{"compound": "NaCu₄SeS₃", "space_group": "P3m1", "method": "DFT (PBEsol)", "remark": "doubtful: the cell and its end members may not have kept one structure", "formation energy referenced to the P3̄m1 phases of NaCu₄S₄ and NaCu₄Se₄ [meV per atom]": -4.986}